Computed values

* NbTlBa2O6 (space group R-3), Na atom occupying a Ba lattice site, 1 in 8: DFT-PBEsol calculated widest gap near the Fermi level 2.262 eV, calculated gap between filled and empty levels 0.000 eV